DFT results

With r2SCAN+rVV10, we obtain for BaPdPtSb<sub>2</sub> (I4/mmm, No. 139) a Pt–Sb nearest-neighbor distance of 2.68 Å, a Pd–Sb nearest-neighbor distance of 2.79 Å and a Ba–Sb nearest-neighbor distance of 3.53 Å.
With r2SCAN meta-GGA, we obtain for TiVCu<sub>4</sub>Al<sub>2</sub> (P4/mmm, No. 123) a Cu–Al nearest-neighbor distance of 2.57 Å, a Ti–Cu nearest-neighbor distance of 2.57 Å and a V–Cu nearest-neighbor distance of 2.59 Å.
With r2SCAN+rVV10, we obtain for La<sub>3</sub>Bi<sub>2</sub>Se (P-3m1, No. 164) a La–Se nearest-neighbor distance of 3.13 Å and a La–Bi nearest-neighbor distance of 3.26 Å.
Calculations on C<sub>16</sub>H<sub>20</sub>INO<sub>2</sub> (P-1, No. 2) with r2SCAN+rVV10 yield a H–O nearest-neighbor distance of 0.97 Å, a C–H nearest-neighbor distance of 1.08 Å, a C–N nearest-neighbor distance of 1.35 Å, a C–O nearest-neighbor distance of 1.35 Å, a smallest carbon–carbon separation d<sub>min</sub> of 1.36 Å and a H–I nearest-neighbor distance of 2.70 Å.
Calculations on Sr<sub>2</sub>Pt<sub>4</sub>In<sub>3</sub>Ga (P-4m2, No. 115) with r2SCAN meta-GGA yield a Pt–Ga nearest-neighbor distance of 2.64 Å, a Pt–In nearest-neighbor distance of 2.64 Å and a Sr–Pt nearest-neighbor distance of 3.41 Å.
With r2SCAN+rVV10, we obtain for CsTlSiTeSe2 (C2/m) a Si–Se nearest-neighbor distance of 2.23 Å, a Si–Te nearest-neighbor distance of 2.57 Å, a Tl–Se nearest-neighbor distance of 3.02 Å and a Cs–Se nearest-neighbor distance of 3.55 Å.
With r2SCAN meta-GGA, we obtain for Ba2Pd6AuSi (C2/m) a Pd–Si nearest-neighbor distance of 2.36 Å, a Pd–Au nearest-neighbor distance of 2.73 Å and a Ba–Pd nearest-neighbor distance of 3.21 Å.
Calculations on C7H10O4S2 (Cc) with r2SCAN+rVV10 yield a C–H nearest-neighbor distance of 1.08 Å, a C–O nearest-neighbor distance of 1.21 Å, a smallest carbon–carbon separation d<sub>min</sub> of 1.48 Å, an O–S nearest-neighbor distance of 1.49 Å and a C–S nearest-neighbor distance of 1.81 Å.
Calculations on La<sub>5</sub>BiAs<sub>4</sub> (I4/mmm, No. 139) with r2SCAN+rVV10 yield a La–As nearest-neighbor distance of 3.03 Å and a La–Bi nearest-neighbor distance of 3.14 Å.
Calculations on rhombohedral CsZn2UCl8 (R-3, No. 148) with r2SCAN+U yield a Zn–Cl nearest-neighbor distance of 2.18 Å, a U–Cl nearest-neighbor distance of 2.78 Å and a Cs–Cl nearest-neighbor distance of 3.77 Å.
With r2SCAN meta-GGA, we obtain for AcPaMoO<sub>6</sub> (Pc, No. 7) a Mo–O nearest-neighbor distance of 1.97 Å, a Pa–O nearest-neighbor distance of 2.16 Å and an Ac–O nearest-neighbor distance of 2.41 Å.
Calculations on CoNi<sub>4</sub>Ga<sub>5</sub> (P4/mmm, No. 123) with r2SCAN meta-GGA yield a Co–Ga nearest-neighbor distance of 2.47 Å and a Ni–Ga nearest-neighbor distance of 2.48 Å.
Calculations on C18H48GeSi4 (R3) with r2SCAN+rVV10 yield a C–H nearest-neighbor distance of 1.09 Å, a Si–C nearest-neighbor distance of 1.88 Å and a Ge–Si nearest-neighbor distance of 2.39 Å.
Calculations on Mg<sub>2</sub>PtIrO<sub>8</sub> (Cmmm, No. 65) with r2SCAN meta-GGA yield an Ir–O nearest-neighbor distance of 1.83 Å, a Pt–O nearest-neighbor distance of 1.90 Å and a Mg–O nearest-neighbor distance of 2.02 Å.
Calculations on Y4Rh3Ge (Pmm2) with r2SCAN meta-GGA yield a Rh–Ge nearest-neighbor distance of 2.61 Å, a smallest rhodium–rhodium separation d<sub>min</sub> of 2.76 Å and an Y–Rh nearest-neighbor distance of 2.87 Å.
Calculations on Cs2SrMnCl6 (Fm-3m) with r2SCAN+U+rVV10 yield a Mn–Cl nearest-neighbor distance of 2.52 Å, a Sr–Cl nearest-neighbor distance of 2.82 Å and a Cs–Cl nearest-neighbor distance of 3.78 Å.
With r2SCAN meta-GGA, we obtain for TiFeSb (Pnma) a Fe–Sb nearest-neighbor distance of 2.56 Å and a Ti–Fe nearest-neighbor distance of 2.57 Å.
With r2SCAN meta-GGA, we obtain for LiPu(HF<sub>2</sub>)<sub>2</sub>F<sub>2</sub> (P2<sub>1</sub>/c, No. 14) a H–F nearest-neighbor distance of 1.11 Å, a Li–F nearest-neighbor distance of 1.93 Å and a Pu–F nearest-neighbor distance of 2.29 Å.
With r2SCAN meta-GGA, we obtain for Mg<sub>2</sub>RhZn (Pm, No. 6) a Mg–Zn nearest-neighbor distance of 2.59 Å, a Rh–Zn nearest-neighbor distance of 2.60 Å and a Mg–Rh nearest-neighbor distance of 2.68 Å.
With r2SCAN+U, we obtain for Sr<sub>3</sub>Ca<sub>5</sub>Mn<sub>3</sub>Fe<sub>5</sub>O<sub>24</sub> (P1, No. 1) a Fe–O nearest-neighbor distance of 1.87 Å, a Mn–O nearest-neighbor distance of 1.88 Å, a Ca–O nearest-neighbor distance of 2.35 Å and a Sr–O nearest-neighbor distance of 2.45 Å.
Calculations on Fr<sub>2</sub>AgBr<sub>4</sub> (I4/mmm, No. 139) with r2SCAN+rVV10 yield an Ag–Br nearest-neighbor distance of 2.70 Å and a Fr–Br nearest-neighbor distance of 3.66 Å.
With r2SCAN meta-GGA, we obtain for ZnBeS<sub>2</sub> (Pmn2<sub>1</sub>, No. 31) a Be–S nearest-neighbor distance of 2.10 Å and a Zn–S nearest-neighbor distance of 2.30 Å.
Calculations on Sr2AgZn (Amm2) with r2SCAN meta-GGA yield an Ag–Zn nearest-neighbor distance of 2.73 Å, a Sr–Ag nearest-neighbor distance of 3.32 Å and a Sr–Zn nearest-neighbor distance of 3.33 Å.
Calculations on Sc4BCl6 (Pbam) with r2SCAN meta-GGA yield a Sc–B nearest-neighbor distance of 2.33 Å and a Sc–Cl nearest-neighbor distance of 2.57 Å.
With r2SCAN meta-GGA, we obtain for Sc<sub>4</sub>NiGe<sub>8</sub> (Pmm2, No. 25) a Ni–Ge nearest-neighbor distance of 2.25 Å, a smallest germanium–germanium separation d<sub>min</sub> of 2.50 Å and a Sc–Ge nearest-neighbor distance of 2.81 Å.
With r2SCAN meta-GGA, we obtain for Yb2Te4SO14 (P-1) a S–O nearest-neighbor distance of 1.47 Å, a Te–O nearest-neighbor distance of 1.84 Å and an Yb–O nearest-neighbor distance of 2.12 Å.
Calculations on BaSr<sub>2</sub>PbS<sub>4</sub> (Imma, No. 74) with r2SCAN+rVV10 yield a Sr–S nearest-neighbor distance of 2.99 Å, a Pb–S nearest-neighbor distance of 3.06 Å and a Ba–S nearest-neighbor distance of 3.11 Å.
Calculations on melilite-type Sr<sub>2</sub>CoGe<sub>2</sub>O<sub>7</sub> with r2SCAN+U yield a Ge–O nearest-neighbor distance of 1.72 Å, a Co–O nearest-neighbor distance of 1.96 Å and a Sr–O nearest-neighbor distance of 2.57 Å.
Calculations on Ag<sub>3</sub>GeF<sub>9</sub> (C2/c, No. 15) with r2SCAN meta-GGA yield a Ge–F nearest-neighbor distance of 1.78 Å and an Ag–F nearest-neighbor distance of 2.03 Å.
With r2SCAN meta-GGA, we obtain for Ta<sub>6</sub>RhIr<sub>5</sub> (Immm, No. 71) a Ta–Ir nearest-neighbor distance of 2.78 Å and a Ta–Rh nearest-neighbor distance of 2.79 Å.
Calculations on Ca2Fe22O33 (P1) with r2SCAN+U yield a Fe–O nearest-neighbor distance of 1.88 Å and a Ca–O nearest-neighbor distance of 2.29 Å.
Calculations on Cu<sub>4</sub>ScTe<sub>4</sub> (I-42m, No. 121) with r2SCAN meta-GGA yield a Cu–Te nearest-neighbor distance of 2.59 Å and a Sc–Te nearest-neighbor distance of 2.74 Å.